DFT results

## ScCoSi (space group Pnma, orthorhombic)
DFT-PBEsol results
volume per atom: 14.2 Å3/atom